crystal, symmetry, system, method, change in the relaxation volume on pairing [Å³], largest displacement of a host atom [Å], Bader charge of Si [e], shortest Si-Cu distance [Å], displacement of Si off the lattice site [Å], Bader charge of O [e]
Cu, No. 225, "Si_Cu + O_i defect complex, supercell of 108 sites, d_pair = 1.65 Å, no host neighbors in common, CN(O–Cu) = 3", r2SCAN, 1.1, 0.26, 0.96, 2.30, 0.39, -1.38